[r²SCAN] Al4C2SeS [I-4]: magnetization M = 0.00 Bohr magnetons per atom